Computed values

| formula | space group | system | theory | 4th shortest Fe–O interatomic distance [Å] | bond-stretching force constant k between Fe and its 4th closest O atom [eV/Å²] | 5th shortest Fe–O interatomic distance [Å] | bond-stretching force constant k between Fe and its 5th closest O atom [eV/Å²] | 6th shortest Fe–O interatomic distance [Å] | bond-stretching force constant k between Fe and its 6th closest O atom [eV/Å²] |
|---|---|---|---|---|---|---|---|---|---|
| monoclinic HfO2 | P21/c | Fe on Hf's site, charge -1, 5 unpaired electrons | DFT-PBEsol | 2.15 | -0.4 | 2.23 | -0.9 | 2.31 | -2.1 |